Simulation summary

Calculations on rhombohedral AsIn8N7 (space group R3, No. 146) with PET-OMat-S (machine-learned potential) yield a volume per atom of 16.2 Å^3/atom.
With GGA-PBE, we obtain for hexagonal AlC2GeTa4 (space group P-6m2, No. 187) a theoretical Eg of 0.00 eV.